Formula	System	Method	Remark	net Bader charge of the adsorbate [e]	Adsorbate-induced work function change [eV]	Highest-frequency harmonic mode of the adsorbate [cm^-1]
CH2 adsorbed on Mo(110) precovered with 1.1 PhMe per nm²	cell cross-section 1.75 nm^2	rev-vdW-DF2	-	-0.82	-0.07	2943
HCO adsorbate on the Ru(0001) slab with a pre-existing adlayer of 1.3 Cp rings/nm²	cell cross-section 1.59 nm^2	rev-vdW-DF2	an adsorbed state may be short-lived	-0.48	-0.03	2799
CCHCHC on CO/Rh(111) at a precoverage of 4.0 CO/nm²	cell cross-section 1.01 nm^2	rev-vdW-DF2	-	-0.48	-0.54	3078